Calculated properties

the RPA on a reaction (on r2SCAN's orbitals) predicts that rhombohedral Bi2TeS2 (space group R3m) has an exothermicity of O2 uptake (RPA) of 3.97 eV per molecule.